Computed values

At the ωB97M-V//ωB97X-D3(BJ) level, the oxidative addition reaction RhCl(CO) + HCl → RhHCl2(CO) in the gas phase (remark: this method missed its lab check on activation energies) shows an activation enthalpy ΔH‡ at 298 K for the triplet pathway from isolated reactants of 52.2 kJ/mol.

According to r2SCAN+SOC + Boltzmann transport with a constant mean free path, L12 TiPd3 in Pm-3m (r2SCAN structure) (remark: not checked against measurements) has a transverse orbital magnetoresistance Δρ/ρ at Bλ = 100 T nm (averaged over three axes) of 0.63 %, a transverse orbital magnetoresistance Δρ/ρ at Bλ = 1000 T nm (averaged over three axes) of 36 %, an orbital LMR at B × MFP = 100 T nm (mean of three axes) of 0.059 % and an orbital LMR at B × MFP = 1000 T nm (mean of three axes) of 0.47 %.

According to HSE06 ΔSCF on r2SCAN+rVV10 geometries, a C atom (in C6H15O3Si; bonded to 3 H and C; one of 3 alike) of reacted Si(OEt)4 (split into C6H15O3Si (on O) and C2H5O (on Si)) on amorphous SiO2 after drying, with 1.4 free OH/nm² and exposed, strained Si centers (adsorption density 0.69 nm⁻²) (remark: not checked against measurements; one small patch, and a learned potential made the glass; the surface is metastable, as it has a lower form; other products may be lower) has a core-level C 1s binding-energy shift (relative to C bonded to 3 H and C in gaseous Si(OEt)4) of 0.24 eV.

At the PBEsol on r2SCAN+rVV10 geometries level, a rutile-based superlattice of TiO2 and HfO2 layered parallel to the (001) plane (alternating layers 3 and 3 cation planes thick, no external stress, space group Pm, ideal rutile setting with a ≤ b) (remark: not checked against measurements; functionals give different space groups) shows an average Born effective charge of Ti along the a axis of 6.04 e, an average Born dynamical charge of Ti along b of 5.88 e, an average Born effective charge of Ti along the c axis of 6.18 e, an average Born effective charge of Hf along the a axis of 5.39 e, an average Born dynamical charge of Hf along b of 5.41 e and an average Born effective charge of Hf along the c axis of 7.34 e.

According to rev-vdW-DF2//r2SCAN+rVV10, the etch step *NbF3 + *F → NbF4(g) (the Nb is an adatom, and takes F from the terrace) on Nb(110) with 0.8 F/nm² on the terrace (surface area of 1.23 nm² per cell) (remark: not checked against measurements; a higher saddle may lie on the way) has a barrier height of 0.55 eV and a reverse activation energy from the adsorbed products of 0.04 eV.

At the HSE06 ΔSCF on r2SCAN+rVV10 geometries level, a surface N atom (bonded to 2 Si, and to Al of the adsorbate; 1.4 Å below the adsorbate-free surface's top heavy atom) beside the adsorbed product of the step N-AlMe(OiPr)* + NH3 → N-Al(NH2)(OiPr)* + CH4 (earlier: AlMe2(OiPr) monomer binds at N-H and loses Me as CH4) on (0001) surface of β-Si3N4 with NH2 and NH coverages of 6.0 and 6.0 nm⁻² (adsorption density 0.67 nm⁻²) (remark: its lab check passed, but had no case like this; the product may have lower forms) shows a BE(N 1s) relative to E_vac of the surface prior to adsorption (single-line experimental calibration) of 399.97 eV and a N 1s BE shift from the substrate signal of -0.46 eV.

According to PBEsol ΔSCF on r2SCAN geometries, a P–O defect pair (P_Ge–O_i) in zinc-blende Si0.5Ge0.5 in F-43m (an ordered alloy, charge -1, atom: Si with 1 O at 1.72 Å, 1 P at 2.39 Å and 3 Ge at 2.41 to 2.59 Å, 1.7 Å from the defect) (remark: such values missed their lab check; one k-point can split like atoms by about 0.3 eV; the frozen core may make Si's shifts 10 to 20% too large; less sure, as charge may have moved towards the hole) has a Si 2p core-level binding energy shift from the defect-free crystal of 0.34 eV.

According to HSE06 ΔSCF on HSE06+D3(BJ) geometries, a Se atom (bonded to 3 W at 2.52 Å; 1.6 Å into the monolayer WSe2 from the interface) in a stack of h-BN on monolayer WSe2 (remark: atoms' shifts narrowly missed their lab check; one small model of the interface) has a core-level Se 3d binding-energy shift (relative to the mean line inside the monolayer WSe2) of 0.00 eV.